r2SCAN+rVV10 predicts that I-42d AgInS2(101) on F-43m InP(110) has a work of separation of 0.797 J/m², a shortest distance across of 2.14 Å and an interface dipole of 0.519 eV.

r2SCAN+rVV10 predicts that Cu2HgSiS4(110) [Pmn2_1] with an AlGaN2(110) [Pmc2_1] [wurtzite (10-10)] overlayer, coincidence cell 2 has a work of separation of 0.883 J/m², a shortest distance across of 1.95 Å and an interface dipole of 0.0520 eV.

r2SCAN meta-GGA gives ordered MgTe0.125S0.875 (F-43m, no. 216) a computed band gap of 2.9 eV.

r2SCAN meta-GGA gives CN3Ta4 (P-6m2, no. 187) a formation energy of -1.1 eV per atom.

r2SCAN+rVV10 with HSE06 band edges predicts that Pm-3m KTaO3(110) on I4mm BaSrTi2O6(100) [perovskite (110)], fit 2 has a valence offset (film less substrate) of -0.238 eV and a conduction offset (film less substrate) of -0.114 eV.

r2SCAN+rVV10 with HSE06 band edges gives KYS2(0001) [R-3m] grown on RbTmS2(0001) [R-3m], coincidence cell 3 (remark: 4f levels left out) a valence offset (film less substrate) of -0.0421 eV and a conduction offset (film less substrate) of 0.0272 eV.

r2SCAN+rVV10 predicts that the Ir(001)/CaF2(111) (fluorite structure) interface has a spacing of 2.34 Å.

r2SCAN+rVV10 with HSE06 band edges gives Al2O3(0001) [R-3c] grown on Si2N2O(110) [Cmc2_1], coincidence cell 2 a valence offset (film less substrate) of -0.448 eV and a conduction offset (film less substrate) of 1.10 eV.

r2SCAN+rVV10 predicts that Pna21 MgGeN2(010) on Cm ScAl3N4(010) [wurtzite (11-20)] has a work of separation of 4.11 J/m², a shortest distance across of 1.87 Å and an interface dipole of 0.529 eV.

r2SCAN+rVV10 gives KCl(100) [Fm-3m] with a Ti5Te4(110) [I4/m] overlayer (remark: this method failed a lab check: work of separation) a work of separation of 0.262 J/m².

r2SCAN+rVV10 gives ZrSeS on PtS2 a binding energy of 14.2 meV/Å², a spacing of 3.31 Å and an interface dipole of 0.0141 eV.

r2SCAN+rVV10 predicts that Sc2Ti5B8C3 (P-3m1) has a shear modulus of 227 GPa and a Young's modulus of 516 GPa.

r2SCAN+rVV10 with HSE06 band edges gives P63/mmc Ru(10-11) on Pmc21 AlGaN2(100) [wurtzite (11-20)] (remark: this method failed a lab check: a barrier's change between two metals on one substrate) an electron barrier of 2.02 eV and a hole barrier of 2.36 eV.

r2SCAN+rVV10 gives Fm-3m NaF(100) on I41/amd HfSiO4(110) a work of separation of 0.431 J/m², a shortest distance across of 2.00 Å and an interface dipole of -1.20 eV.

r2SCAN+rVV10 with HSE06 band edges predicts that AgCl(100) [Fm-3m] grown on CaZrO3(010) [Pnma] has a valence offset (film less substrate) of 1.23 eV and a conduction offset (film less substrate) of -2.05 eV.

r2SCAN+rVV10 gives Pmmn Cu3Al(100) on Fm-3m Cu(111) a work of separation of 3.57 J/m², a shortest distance across of 2.53 Å and a contact potential of -0.0858 eV.

r2SCAN+rVV10 with HSE06 band edges predicts that F-43m ZnS(110) on I-42m Cu2ZnGeS4(001), fit 3 has a valence offset (film less substrate) of -1.44 eV and a conduction offset (film less substrate) of 0.303 eV.

r2SCAN meta-GGA predicts that the (001) CdHg3O16PbSn3Zn4 surface (P2, no. 3) has a surface energy of 0.7 J/m².

r2SCAN+rVV10 gives Ag3PS4(100) [Pmn2_1] with a Cr(100) [Im-3m] overlayer a shortest distance across of 2.26 Å and an interface dipole of -1.25 eV.

r2SCAN+rVV10 with HSE06 band edges predicts that F-43m HoAuSn(100) on Pnma SrZnO2(101) (remark: 4f levels left out) has a valence offset (film less substrate) of 3.41 eV and a conduction offset (film less substrate) of -0.409 eV.

r2SCAN+rVV10 predicts that the Rh(111)/Y2Si2O7(110) (thortveitite structure) interface (remark: this method failed a lab check: a work of adhesion's change between two substrates) has a work of separation of 1.24 J/m², a work of adhesion (at most twice the metal's surface energy) of 1.24 J/m² and a contact angle of 122 degrees.

r2SCAN+rVV10 with HSE06 band edges predicts that Si(111) [Fd-3m] grown on Pr2O3(01-11) [P-3m1], coincidence cell 3 (remark: 4f levels left out) has a valence offset (film less substrate) of 2.74 eV and a conduction offset (film less substrate) of -1.34 eV. When the interface of Si with Pr2O3 is measured, the valence band offset is 1.1 eV (in size, film, XPS) and the conduction band offset is 1.1 eV (Pr2O3's edge is the higher).

r2SCAN+rVV10 gives W(110) on Al-ended Ti2AlN(0001) (211 MAX structure) a work of separation of 4.84 J/m², a work of adhesion (at most twice the metal's surface energy) of 4.84 J/m², a contact angle of 76.3 degrees and a spacing of 2.17 Å.

r2SCAN meta-GGA predicts that Fe2NdO5Ra (P4/mmm, no. 123) has a bulk modulus of 145 GPa.